Simulation summary

Q: What does DFT (r2SCAN) give for one helium atom introduced into the amorphous WSi2 structure (in one cell, at the highest saddle of the easiest endless path, with nearby atoms Si 1.68, Si 2.10, W 2.92 Å away) (remark: a learned potential made the glass)?
A: The imaginary vibrational frequency of He in the fixed host (lowest of three modes) is 227 cm⁻¹, the vibrational frequency of He in the fixed host (middle of three modes) is 430 cm⁻¹ and the vibrational frequency of He in the fixed host (highest of three modes) is 853 cm⁻¹.